Computed values

rev-vdW-DF2 run on CH3C(CH2)N* dissociation to CH3C(CH)N* + H* at the (110) surface of molybdenum finished: d(C–H) at the transition state for the bond being cleaved = 1.56 Å, ν_imag of the transition state (magnitude, slab frozen) = 1045 cm⁻¹, q_ads(TS), net Bader charge = -1.41 e, ΔZPE‡ (forward) = -0.13 eV
HSE06 on r²SCAN geometries run on amorphous InGaZnO4 quenched at 270 K/ps, Zn atom (with a share of the trapped electrons; neighbours O at 1.84 and 1.98 Å; nearest metal Ga at 2.45 Å; 1.33 Å from the defect) at an O vacancy (charge 0; the missing O was bonded to 1 In, 1 Ga and 1 Zn; nearest metals Zn at 1.3 Å, Ga at 2.0 Å, In at 2.4 Å, Ga at 3.2 Å and Ga at 3.5 Å) (remark: such values missed their lab check; a learned potential made the glass) finished: ⁶⁷Zn quadrupolar coupling constant C_Q = 47.8 MHz, asymmetry η_Q of the quadrupole coupling tensor = 0.66
transition-state theory on ωB97M-V//r²SCAN+rVV10 run on methylated amorphous SiO2 with 2.8 Si-CH3/nm² and 1.4 OH/nm² (model of SiOCH), reaction O-H* + Ru(C6H6)(chd) → O-Ru(C6H6)(chd·H)* (Ru(C6H6)(chd) = (benzene)(1,3-cyclohexadiene)ruthenium), 1.45 nm² cell, gas at 10 Pa (remark: r2SCAN+rVV10 missed its lab check on sticking probabilities; a lower path may exist; one patch of a glass that a learned potential made; the slab may have a lower form) finished: Arrhenius activation energy of the reaction from the adsorbed state at 250 °C = 1.01 eV, log10 of the first-order rate constant for reaction of the adsorbed species, in s⁻¹, at 250 °C = 1.9, common logarithm of the rate coefficient for the reverse process (per second) at 250 °C = 4.7, log10 of the forward turnover frequency in s⁻¹ at 250 °C, neglecting the reverse reaction = -4.4
a mean-field microkinetic model on optB88-vdW//rev-vdW-DF2 (worse than guessing on published processes) run on thermal ALD of Ru on Ru(0001) from RuOF4, then CH3CH2I, then H2, doses: 10 Pa for 2 s then 100 Pa for 10 s then 100 Pa for 10 s, with 5 s purges (remark: this model missed its lab check; self-limited growth) finished: net GPC (Ru, 400 °C) = 0.69 atoms/nm²
r²SCAN+rVV10 run on CoCp(CO)2 adsorbed on Si(100)-(2×1), with one F on each dimer atom, coverage 0.85 per nm², intact (remark: at best metastable, as a reacted form is lower in r2SCAN+rVV10) finished: shortest nonbonded O···Si distance between adsorbate O and surface Si = 3.00 Å, largest Co-C bond length change, adsorbed minus free molecule = -0.023 Å, largest C-O bond length change, adsorbed minus free molecule = 0.013 Å
r²SCAN+rVV10 run on a shorted capacitor of polar (Pca21) Hf0.5Zr0.5O2 (001) between Zr-ended ZrN(111) electrodes, 8 cation planes thick, ordered alloy, rock-salt ZrN strained to fit the film, abrupt single-domain model, polarization counted from cubic fluorite (remark: not checked against measurements; the electrode is strained by up to 6.7%; a band edge is near the Fermi level in r2SCAN+rVV10, so carriers may spill into the film) finished: electric field in the film perpendicular to the interfaces (positive in the polarisation direction) = -3.9 MV/cm
DD-r²SCAN run on β-gallium oxide, H_i-C_O complex, in its lowest form at each charge (remark: not checked against measurements) finished: P_min (q = -1, E_F at VBM), lowest principal value of the elastic dipole tensor P_ij (P > 0 for expansion) = 9.2 eV, middle principal elastic dipole moment at charge -1, Fermi level at VBM (sign convention: positive expands the crystal) = 9.7 eV, largest principal value of the elastic dipole tensor in charge state -1 with the Fermi level at the VBM (positive for lattice expansion) = 11.5 eV
rev-vdW-DF2//r²SCAN+rVV10 run on a-Si3N4 with 4.3 NH2/nm² and 4.3 NH/nm², reaction [C5H9O2]* + HfCp(NMe2)3 → NMe2* + [C5H9O2]Hf(C5H5)(NMe2)2 (HfCp(NMe2)3 = (cyclopentadienyl)tris(dimethylamido)hafnium) at a full inhibitor layer of pivalic acid (bound by tBuCOOH + NH2* → C5H9O2* + NH3; 3.4 per nm²), 1.16 nm² cell (remark: not checked against measurements; from a constrained structure, not a true saddle; its edge-sharing tetrahedra may be unusually reactive; one patch of a glass that a learned potential made; other bonds change too; the slab has a lower form) finished: apparent barrier (transition state vs. separated reactants) = 6.10 eV, transition-state energy relative to the adsorbed state = 6.77 eV
one-shot HSE06 on r²SCAN+rVV10 orbitals and geometries run on a free-standing (001) film of 6 cation layers cut from tetragonal (P42/nmc) HfO2, indexed on a 3.6 × 3.6 × 5.2 Å cell, with 2 × (O added as a peroxide) on each face per 25 Å² cell (remark: not checked against measurements; it may have no barrier to the lower form; only metastable) finished: E_surf (mean of both faces, relative to the crystal and free O2 at 0 K) = 2.04 J/m^2, E_rel w.r.t. monoclinic P21/c bulk and O2(g) at 0 K = 695.9 meV per cation, reaction energy per O added to the bare film as a peroxide from O2 (negative if favourable) = 0.564 eV, Δ(E_vac − E_VBM) relative to the bare film (bulk VBM, mean of the two faces) = 0.34 eV
DD-r²SCAN run on carbon (C) (#227), C_i defect, in its lowest form at each charge (remark: the spin is unsure) finished: relaxation volume in charge state 0 = 10.6 Å3, (dE_f/dε_∥)_min over orientations, (001) biaxial strain, tension positive, q = 0 = -737 meV/%, biaxial strain coefficient of the defect formation energy ((001) plane, tensile positive), highest value over all orientations, charge state 0 = -193 meV/%, strain derivative of the defect formation energy for uniaxial stress along [110] (tensile strain positive), charge state 0, minimum over defect orientations = -365 meV/%, strain derivative of the defect formation energy for uniaxial stress along [110] (tensile strain positive), charge state 0, maximum over defect orientations = -96 meV/%
DFT-r2SCAN run on H_i defect in amorphous In-Ga-Zn oxide, cation ratio In:Ga:Zn = 2:3:1, 174-atom sample no. 6, Fermi level at the conduction band minimum, against ½H2 (remark: a learned potential made the glass; the activation energy is too high, to judge by measurements) finished: ΔE_f(min) + ΔE_m(long-range) for charge state +1 = 0.25 eV
transition-state theory on r²SCAN+rVV10 run on bare Cu(100), reaction H2 → H* + H*, 1.01 nm² cell, gas at 10 Pa (remark: this method missed its lab check on barriers; assumes that the H is carried off) finished: log10 of the net rate per site in s⁻¹ at 150 °C, ignoring competing reactions = 0.9, log10 of the net rate per site in s⁻¹ at 250 °C, ignoring competing reactions = 1.3, log10 of the net rate per site in s⁻¹ at 350 °C, ignoring competing reactions = 1.5, log10 of the net rate per site in s⁻¹ at 450 °C, ignoring competing reactions = 1.8
RPBE on r²SCAN geometries run on Cu atom inserted into amorphous Ni60Nb40, relaxed from the largest voids, mean over sites (remark: the same calculation in r2SCAN missed its lab check; a learned potential made the glass; other atoms move most in some hops; single hops understate the barrier to diffusion) finished: lowest hopping barrier (single jump) = 1.13 eV
BEEF-vdW on rev-vdW-DF2 geometries run on clean (0001) facet of α-phase Al2O3, ordered monolayer of the sulfonic acid C18H38O3S (R-SO3H → RSO3* + H*, R = octadecyl, H* on a surface anion), 3.41 molecules per nm², 2 per cell (remark: not checked against measurements) finished: energy of reaction per attached molecule starting from the unfunctionalised substrate and the gas (negative if downhill) = -4.01 eV
rev-vdW-DF2//r²SCAN+rVV10 run on Rh(111) with 9.1 F per nm² on its terrace, etch step *RhF2 + *F → RhF3(g) (the Rh is an adatom, and takes F from the terrace), 0.99 nm² cell (remark: not checked against measurements; its electronic state is in doubt; r2SCAN+rVV10's magnetism here may be an artefact; the open-shell product is less sure) finished: reaction energy including product desorption = 2.14 eV, reaction energy of the product desorption step = 2.12 eV, desorption energy of the gaseous product from its lowest adsorbed form found = 2.53 eV
a collision-limit estimate on r²SCAN-D4//PBE0-D3(BJ) with Lindemann falloff run on gas-phase reaction Ru(dmpd)2 → Ru(CH3C(CH2)CHC(CH2)CH2)(dmpd) + H, dmpd: 2,4-dimethylpentadienyl (remark: not checked against measurements) finished: decadic logarithm of the maximum rate coefficient in s⁻¹ at 300 °C in 100 Pa of N2 = -16.1